Computed values

According to r²SCANh, As₁₆Be₇PdSn₈ (No. 82) has a largest atomic magnetic moment of 0.11 μB and a saturation magnetic polarisation J_s of 0.01 T. At the hybrid DFT (HSE06) level, Cd₂STe (No. 8) shows a calculated electronic band gap of 1.4 eV. At the DFT (r2SCAN) level, a neutral missing oxygen atom (v_O) in 3R-CuLaO₂ (O-rich limit) shows a formation energy E_f of 5.4 eV. According to r²SCANh, CrMg₁₆P₁₆Sr₇ (No. 12) has a calculated electronic band gap of 1.2 eV. At the HSE06+D3 level, B₃₂N₃₁P (No. 44) shows a V/N of 9 Å^3/atom. At the r²SCAN+U+rVV10 level, the (010) surface of Ca2NiWO6 (P21/c) (remark: about 1.5 eV less on a face of like energy) shows a depth of the conduction band minimum below the vacuum level in semilocal DFT of 3.46 eV and a semi-local DFT ionization potential (IP) of 6.83 eV. At the r²SCAN+U level, B₁₆BeNi₇O₄₈Sn₈ (No. 148) shows a bulk elastic modulus of 177 GPa. According to r²SCANh, Al₈CdIn₈O₃₂Zn₇ (No. 42) has a calculated electronic band gap of 3.1 eV. At the r²SCAN+rVV10 level, defect chalcopyrite cadmium indium telluride shows an elongation of the Wulff shape of 1.07, a flatness of the Wulff construction of 1, a percentage of total facet area from the dominant form in the equilibrium morphology of 45 %, an area-weighted mean surface energy from the Wulff construction of 0.49 J m⁻², an E_form (5 nm NP) of -0.338 eV/atom and a sphericity Ψ of the equilibrium particle shape of 0.95. According to r²SCAN+rVV10, AsAuNa₂ (No. 63) has a net spin moment of 0.0 μ_B/atom. At the HSE06+D3 level, CuGa₂LiS₄ (No. 82) shows a calculated E_g (direct) of 3.18 eV, a calculated E_gap with SO coupling of 3.18 eV, a theoretical density of 3.79 g cm⁻³ and a formation energy ΔE_cp relative to the most competing phases of 2 meV per atom. At the r²SCAN+rVV10 level, Ba₄Bi₄Ti (No. 218) shows a shear elastic modulus of 15 GPa and a Young's modulus (Y) of 39 GPa.